DFT results

- IrO2 [P42/mnm, #136], neutral Ir-site vacancy, rich limits set by the pure elements or spontaneous vacancies, ignoring other compounds: optB86b-vdW on r²SCAN geometries (remark: not checked against measurements) formation energy under Ir-rich conditions 3.08 eV, formation energy under O-rich conditions 0.24 eV
- α-cristobalite SiO2(101) with 4.9 single Si-OH groups per nm², reaction O-SiH3* + NH3 → O-SiH2(NH2)* + H2 (co-reactant's ligand exchange; following O-H* + SiH3(NiPr2) → O-SiH3* + HNiPr2; the grafted Si is bonded to one O of the surface), 1.63 nm² cell: transition-state theory on ωB97M-V//r²SCAN+rVV10 with a CCSD(T) cluster correction (remark: r2SCAN+rVV10 missed its lab check on barriers; a higher saddle may lie on the way) log10 of the rate in s⁻¹ per unoccupied site for gas-phase reactant at 1 Torr crossing the barrier at 100 °C -11.0, log10 of the rate in s⁻¹ per unoccupied site for gas-phase reactant at 1 Torr crossing the barrier at 200 °C -8.6, log10 of the rate in s⁻¹ per unoccupied site for gas-phase reactant at 1 Torr crossing the barrier at 300 °C -7.1, log10 of the rate in s⁻¹ per unoccupied site for gas-phase reactant at 1 Torr crossing the barrier at 400 °C -6.0, log10 of the surface reaction rate constant in s⁻¹, starting from the adsorbed state, at 100 °C -9.0, log10 of the surface reaction rate constant in s⁻¹, starting from the adsorbed state, at 200 °C -5.0
- Al adatom on the Ca-terminated (001) surface of I4/mmm Al4Ca, ideal cut, lowest-energy termination: RPBE (remark: not checked against measurements; uses lower magnetic states in which it wasn't relaxed; this ideal face wouldn't be stable in equilibrium) E_f^eff at 300 °C (relative to stoichiometric bulk) 0.88 eV
- gas-phase dissociative ionization e⁻ + SiCl2(NEt2) → SiCl2 + NEt2⁺ (rearranged) + 2 e⁻: PBE0-D3(BJ)//ωB97X-D3(BJ) (remark: not checked against measurements) thermochemical reaction threshold ΔE(0 K) 7.47 eV
- gas-phase reaction PMe3 + H2O → PMe2(OH) + CH4: transition-state theory on PBE0-D3(BJ) (remark: not checked against measurements; the barrier from the reactants' complex may be much higher) log10 of the pseudo-first-order rate constant in s⁻¹ at 100 Pa of co-reactant and 200 °C -28.8, log10 of the pseudo-first-order rate constant in s⁻¹ at 100 Pa of co-reactant and 300 °C -23.2, log10 of the pseudo-first-order rate constant in s⁻¹ at 100 Pa of co-reactant and 400 °C -19.2
- polar orthorhombic (Pca21) Hf0.5Zr0.5O2 with Al on 6.25% of the cation sites and compensating vacancies on 1.56% of the O sites, (001) film at 0% biaxial strain, one quasi-random Hf15Zr15Al2O63 cell: DFT (LDA) (remark: not checked against measurements) tr(ε^S)/3 (static, relative) 24.9, ε_zz^S (static, z along the film normal) 28.6, tr(ε_∞)/3 5.22, ε_11^S (static, a = long axis) 20.6, clamped static relative permittivity along b 25.5, κ along the polar axis c (static, fixed strain) 28.6
- amorphous oxide of Ga and Zn in the atomic ratio 1:5, O atom (bonded to 1 Ga and 2 Zn at 1.83 to 1.98 Å) (the lower in coupling of 2 such), defect-free, quenched sample 2: r²SCAN with semicore states (remark: such values missed their lab check; a learned potential made the glass) ¹⁷O quadrupole coupling constant (C_Q) -4.41 MHz
- bare (111) face of copper, (cyclopentadienyl)tris(dimethylamido)hafnium adsorbed on a full inhibitor layer of 1,2,4-triazole (bound by triazole → C2H2N3* + ½ H2; 5.4 per nm²), 1.48 nm² cell: r²SCAN+rVV10 smallest separation between an Hf atom of the molecule and an N atom of an inhibitor 2.40 Å, Δz of the precursor's Hf from the undisturbed layer's top heavy atom, positive above it 2.4 Å, total Bader charge of the adsorbed molecule 0.59 e
- diamond cubic Si, substitutional In impurity paired with interstitial C, charge -1, Cs symmetry, local vibrational mode: the 2nd highest of 3: PBEsol at r²SCAN's lattice harmonic vibrational frequency (64-site supercell, single k-point) 800 1/cm
- amorphous oxide with a metal composition of In:Ga:Zn = 1:3:6, O atom (bonded to 1 Ga and 2 Zn; 3.08 Å from the defect) at an O vacancy (charge 0; the missing O was bonded to 1 Ga and 3 Zn; nearest metals Zn at 1.4 Å, Zn at 1.6 Å, Zn at 2.0 Å, Ga at 2.5 Å and Zn at 2.9 Å): HSE06 on r²SCAN geometries (remark: such values missed their lab check; a learned potential made the glass) ¹⁷O quadrupole coupling constant (C_Q) 5.78 MHz
- CdS [P63mc], inversion domain boundary of the type IDB* on (11-20): DFT-r2SCAN dilatation normal to the fault plane 0.118 Å
- asymmetric 48.6° grain boundary (2 -5 0)/(-14 -1 8) (Σ87) in bcc Mo: LAK + Landauer transport (remark: the same calculation in r2SCAN missed its lab check) resistance-area product 0.942 fΩ m², R̄ (incident from (2 -5 0) grain) 52.9 %, R̄ (incident from (-14 -1 8) grain) 51.9 %, area-normalized Landauer conductance 0.5568 ×10¹⁵ S/m²
- bare, unpassivated (110) RuAl, F atom (bonded to 2 Al and Ru of the surface) of reacted WF6 (split into F4W (on Al and Ru) and 2 × F (on Al and Ru)), coverage 1.00 per nm²: r²SCAN ΔSCF on r²SCAN+rVV10 geometries (remark: not checked against measurements; other products may be lower) F 1s CLS vs. W-bonded F in gas-phase WF6 (WF of the adsorbate-free surface added) -3.97 eV, F 1s initial-state shift vs. W-bound F in WF6(g), adsorbate-free surface work function added -1.17 eV, core-hole screening part of the F 1s CLS relative to F bonded to W in an isolated WF6 molecule, with the pre-adsorption surface work function added to the binding energy -2.80 eV
- electron-attachment-induced SH loss from gas-phase Bi(SH)2 giving Bi(SH)⁻: ωB97M-V//ωB97X-D3(BJ) (remark: not checked against measurements) thermochemical reaction threshold ΔE(0 K) 0.52 eV
- Si-C cleavage by HF(aq) in Si(OH)2F-CH2SiH3 (cluster model for SiC or SiCO), 3 further explicit waters, etchant at 1 mol/L, direct path with no adduct: PBE0-D3(BJ)/SMD//B3LYP-D4 (remark: this method missed its lab check) G(reactant complex) − G(separated reactants) at 25 °C 14.4 kJ mol⁻¹, Gibbs energy of the transition state relative to the separated reactants (Si-F forms, Si-C breaks and 3 H transfers, 25 °C) 155.4 kJ/mol, ΔG(separated reactants → product complex) at 25 °C -66.3 kJ mol⁻¹
- c-In2O3, Sc substitutional on In, on the In site with 6 O neighbours at a mean 2.19 Å, net spin 1 μB at charge +1 and 0 μB at charge 0: HISS + one-dimensional multiphonon theory with HSE06 coupling (remark: the host also self-traps holes; from an extrapolated curve; such values missed their lab check badly, and real capture can be far faster) hole-capture cross section of the 0 charge state at room temperature, direct multiphonon process 1.1e-15 cm²
- amorphous InGaZnO4, O atom (bonded to 2 In and 2 Zn at 1.97 to 2.19 Å), defect-free, quenched sample 1: r²SCAN with semicore states (remark: such values missed their lab check; a learned potential made the glass) ¹⁷O quadrupole coupling constant (C_Q) -2.94 MHz
- amorphous Al2O3 with 7.2 OH per 100 Å² of surface, reaction O-[C3H9Si]* + Mo(MeCp)(CO)2(NO) → O-Mo(CO)2(NO)* + [C3H9Si]MeCp (Mo(MeCp)(CO)2(NO) = dicarbonyl(methylcyclopentadienyl)(nitrosyl)molybdenum) at a full inhibitor layer of (dimethylamino)trimethylsilane (bound by SiMe3(NMe2) + H* → SiC3H9* + C2H7N; 2.7 per nm²), 1.11 nm² cell, gas at 10 Pa: transition-state theory on optB88-vdW//r²SCAN+rVV10 (remark: not checked against measurements; one patch of a glass that a learned potential made; the slab has a lower form; with estimated vibrations) log10 of the rate constant from the adsorbed state in s⁻¹ at 250 °C -20.1
- water-induced Si–H scission in SiH2F-H under aqueous conditions, 3 further explicit waters, in pure water, associative path: DLPNO-CCSD(T)/CBS//B3LYP-D4 plus ωB97M-V/SMD solvation (remark: this method missed its lab check) Gibbs free energy barrier at 25 °C (largest rise from the reactants or any preceding minimum) 83.7 kJ mol⁻¹, common logarithm of the transition-state theory (TST) rate per bond per second in pure water at 25 °C -1.9
- CH3OH(ads) → CH3O(ads) + H(ads) on Si-terminated tetragonal MoSi2(112): r²SCAN+rVV10//rev-vdW-DF2 (remark: the same calculation in rev-vdW-DF2 missed its lab check) E_a from the adsorbed reactant 0.48 eV, apparent activation energy relative to the gas-phase reactant -0.35 eV
- hydroxylated (-111) surface of monoclinic HfO2 with 2.3 terminal and 2.3 bridging OH groups per nm², surface O atom (bonded to 2 Hf, and to Hf of the adsorbate; 0.6 Å below the adsorbate-free surface's top heavy atom) beside the adsorbed product of the step O-H* + O-Hf(MeCp)2(OMe)* → (O)2Hf(MeCp)2* + MeOH (earlier: Hf(MeCp)2Me(OMe) binds at O-H and loses Me as CH4), coverage 0.76 per nm²: HSE06 ΔSCF on r²SCAN+rVV10 geometries (remark: its lab check passed, but had no case like this; the product may have lower forms) O 1s XPS binding energy referred to the vacuum level of the surface before adsorption and calibrated to a single measured peak 535.19 eV, O 1s CLS relative to the substrate component 0.00 eV
- polar orthorhombic (Pca21) Hf0.5Zr0.5O2 with Ca on 6.25% of the cation sites and Nb on 12.5% of the cation sites, stress-free, one quasi-random Hf13Zr13Nb4Ca2O64 cell, uniform polarization reversal through the tetragonal structure: DFT-PBEsol (remark: not checked against measurements; the tetragonal structure is no minimum here, so the path may pass by others) polarization reversal barrier 45.7 meV per formula unit, ΔE(reversed − initial), same dopant site occupancy -15.5 meV per formula unit, half of the polarisation reversal 2P_s along the c-axis 54.0 μC/cm²
- cubic diamond (C), substitutional vanadium impurity: DFT-HSE06 (remark: this method missed its lab check on levels) zero-phonon line for hole capture in charge state -1 3.00 eV, lattice relaxation energy for hole capture by the -1 charge state 0.07 eV, free-to-bound emission peak (radiative hole capture, initial q = -1) 2.93 eV, PL FWHM (300 K, hole capture, initial charge -1) 0.14 eV
- an isolated pair of neutral Kr and Os atoms, lowest electronic state found, head-on collision, by centre-of-mass energy: scalar-relativistic CCSD(T) (remark: not checked against measurements; lacks spin-orbit coupling, which matters here) internuclear separation at closest approach for E = 1 eV 2.412 Å, internuclear separation at closest approach for E = 10 eV 1.739 Å, internuclear separation at closest approach for E = 30 eV 1.468 Å, internuclear separation at closest approach for E = 100 eV 1.183 Å
- In-doped monoclinic ZrO2 (P21/c) with In on 6.25% of cation sites and charge-compensating vacancies on 1.56% of O sites, stress-free, one quasi-random Zr30In2O63 cell: r²SCAN+rVV10 (remark: not checked against measurements) relative energy with respect to the ferroelectric Pca2_1 phase -32.4 meV per formula unit
- adsorbate-free Rh (111) facet, O atom (in CO; bonded to C) of reacted COS (split into CO (on Rh) and S (on Rh)), coverage 1.01 per nm²: r²SCAN on r²SCAN+rVV10 geometries (remark: other products may be lower) ground-state q_Bader(O) -1.10 e, q_Bader(O) with the core hole (hole charge included) -0.72 e, increase in the adsorbate's Bader electron population with the core hole (an overestimate of the charge transfer) 0.87
- bond scission in CH2CHCH2* yielding CH2CHCH* + H* on Si-terminated CoSi2(111) after adsorption of an additional 16.1 Si atoms nm⁻², 1.12 nm² cell: RPBE//rev-vdW-DF2 (remark: not checked against measurements) ΔE_r (each adsorbed species calculated separately) 0.10 eV
- dissociation of BrNO into NBr and O in the gas phase: B2GP-PLYP-D3(BJ)//ωB97X-D3(BJ) (remark: not checked against measurements) bond dissociation energy at 0 K 5.39 eV
- Li and Al co-doped wurtzite ZnO (4.17% and 4.17% of cation sites, respectively), stress-free, one quasi-random Zn44Li2Al2O48 cell: DFT (LDA) (remark: not checked against measurements) a-axis lattice parameter 3.177 Å, c-axis lattice constant 5.130 Å
- amorphous oxide with a metal composition of In:Ga:Zn = 2:1:1, In atom (with a share of the trapped electrons; neighbours O at 2.14, 2.20, 2.26, 2.26 and 2.40 Å; nearest metal Zn at 2.85 Å; 2.25 Å from the defect) at an O vacancy (charge 0; the missing O was bonded to 2 In, 1 Ga and 1 Zn; nearest metals Zn at 1.4 Å, In at 2.3 Å, In at 2.4 Å, Ga at 2.4 Å and Zn at 3.5 Å): DFT-r2SCAN (remark: a learned potential made the glass; it may ionize in a larger cell) number of s electrons gained within the atom's sphere on introducing the defect 0.11
- Al(CH3)2I* ⟶ Al(CH3)2* + I* at the Al-terminated (110) facet of γ-phase TiAl: RPBE//rev-vdW-DF2 (remark: no saddle, as the path falls straight to the products; a reactant or product has no intact minimum; further bonds break past the saddle) highest energy on the proposed pathway, relative to the vapour-phase reactant -0.47 eV
- the gas-phase ligand exchange TiI4 + SiH(CH3)3 → TiHI3 + SiI(CH3)3: ωB97X-D3(BJ) 298 K reaction entropy at 1 bar 24.5 J/(mol K), ΔZPVE from reactants to products -3.9 kJ mol⁻¹